First-principles data

r2SCAN+rVV10 gives the (110) surface plane of Cd2SbAs2I in C2/c, monoclinic a surface formation energy of 0.39 J/m2.
HSE06, on the structure from r2SCANh predicts that CaGeO3 wollastonite in P-1 has a HSE06 electronic dielectric constant of 2.82.
a model fitted to full electron-phonon transport (PBEsol, on bands fitted to HSE06's, with spin-orbit coupling) gives Cd3BeSe4 in P-43m, cubic a maximum p-type power factor (direction-averaged, from a model fitted to full matrix elements) of 9.9 μW/(cm K²).
r2SCAN+rVV10 gives PbY2O2 in I4/mmm, tetragonal a magnetic moment per atom of 0.00 Bohr magnetons per atom.